{"compound": "baddeleyite (ZrO2)", "system": "N_{O}-Nb_{Zr} associate, charge +1, spin 1/2, on the O site with 3 Zr at a mean 2.09 Å, about C1 symmetry, nucleus: Nb with 6 O at 1.91 to 2.23 Å and 1 N at 2.02 Å, part of the defect, 2.02 Å from the atom with the most spin", "method": "PBEsol on HSE06 geometries", "remark": "not checked against measurements; this charge is never the stable one; the sign means little, as η is near 1", "⁹³Nb NQCC [MHz]": 56.1}
{"compound": "baddeleyite-type HfO2", "system": "Nb_{Hf}-Si_{Hf} associate, charge -2, spin 1/2, about C1 symmetry, nucleus: Nb with 7 O at 2.09 to 2.30 Å, part of the defect and with the most spin", "method": "r2SCAN on HSE06 geometries", "remark": "not checked against measurements; may be spin-contaminated", "⁹³Nb NQCC [MHz]": -39.8}